- Si substituting for Al at the Σ5 (310)[001] symmetric tilt grain boundary in θ-CuAl2, one solute atom per 0.91 nm²: DFT-PBEsol (remark: not checked against measurements) Rice-Wang change in the work of separation per solute atom (negative if embrittling) (solute left where the cleavage finds it) 0.05 eV
- wurtzite ZnO [P63mc], N on O's site next to a vacancy of O, charge -1, atom: Zn with 1 N at 1.91 Å and 2 O at 2.02 Å, 1.8 Å from the defect: DFT-r2SCAN Bader charge of Zn (ground state) 0.96 e, change in the Bader charge of Zn (from the perfect crystal) -0.31 e
- the reaction COOH* → CO* + OH* on Al-terminated Al3Ti(110): optB88-vdW//rev-vdW-DF2 (remark: the same calculation in rev-vdW-DF2 missed its lab check) activation barrier from the adsorbed reactant 0.32 eV
- Nb2CP MAX phase, r2SCAN structure: DFT-r2SCAN ballistic conductance per area (across the (0001) plane) 0.635 ×10¹⁵ S/m², ballistic conductance per area (across the (10-10) plane) 0.588 ×10¹⁵ S/m², ballistic conductance per area (across the (11-20) plane) 0.582 ×10¹⁵ S/m², ballistic conductance per area (across the (10-11) plane) 0.592 ×10¹⁵ S/m²
- acac adlayer on Co/Si-terminated CoSi2(110), 1.62 nm² cell, acac: acetylacetonate: rev-vdW-DF2 (remark: not checked against measurements; lies above a mixture of thinner and denser layers in rev-vdW-DF2) mean formation energy per adsorbate (4.3 per nm², against CH4(g), H2O(g) and H2(g)) 4.91 eV
- the gas-phase reaction VCl4 + HF → VFCl3 + HCl: transition-state theory on CCSD(T)//PBE0-D3(BJ) (remark: not checked against measurements; the barrier from the reactants' complex may be much higher) log10 of the rate per molecule in s⁻¹ under 100 Pa of the co-reactant (200 °C) -2.7, log10 of the rate per molecule in s⁻¹ under 100 Pa of the co-reactant (300 °C) -1.7, log10 of the rate per molecule in s⁻¹ under 100 Pa of the co-reactant (400 °C) -0.9
- gaseous Ga(acac)3, name: tris(acetylacetonato)gallium: ωB97M-V//ωB97X-D3(BJ) change in the cation's energy on relaxing from the neutral's geometry -0.62 eV
- polar orthorhombic (Pca21) Hf0.5Zr0.5O2 with Ce on 6.25% of the cation sites, (111) film at +1% biaxial strain, one quasi-random Hf15Zr15Ce2O64 cell, uniform polarization reversal with oxygen crossing the cation planes, through Pbcm: r2SCAN+rVV10 (remark: this method missed its lab check; real films switch at far lower fields) intrinsic coercive field from the path's steepest slope (forward) 15.4 MV/cm, intrinsic coercive field from the path's steepest slope (backward) 15.8 MV/cm
- layer of atomic O on the Ni-terminated δ-Ni2Si(100) surface, axes b < a < c, 5.7 O atoms/nm²: RPBE on rescaled rev-vdW-DF2 geometries (remark: the same calculation in rev-vdW-DF2 missed its lab check on pure metals; the clean slab may be magnetic; metastable, as a structure with a displaced host atom lies lower) mean adsorption energy per O atom (O taken from gaseous H2O minus H2, negative if exothermic) 0.11 eV
- one Mo adatom on strained Ru(0001) (εxx = εyy = +3%): DFT-PBEsol (remark: the same calculation in r2SCAN+rVV10 missed its lab check on metal adatoms) adsorption energy from the free atom (negative if bound) -6.334 eV
- gas-phase reaction Co(dmp)3 → Co(dmp)2 + dmp, dmp: 3-dimethylaminopropyl: a collision-limit estimate on r2SCAN-D4//PBE0-D3(BJ) (remark: not checked against measurements; a ground state's spin is unsure) log10 of an upper bound on the high-pressure rate constant in s⁻¹ (200 °C) 8.3, log10 of an upper bound on the high-pressure rate constant in s⁻¹ (300 °C) 10.8, log10 of an upper bound on the high-pressure rate constant in s⁻¹ (400 °C) 12.5
- single gas-phase pair of neutral Ru and Ag atoms, lowest electronic state found, classical scattering by the repulsive part of the potential, by centre-of-mass energy: scalar-relativistic PBE0 (remark: not checked against measurements) momentum-transfer cross section (at 100 eV) 4.88 Å², momentum-transfer cross section (at 300 eV) 3.13 Å², momentum-transfer cross section (at 1000 eV) 1.82 Å², momentum-transfer cross section (at 3000 eV) 1.00 Å²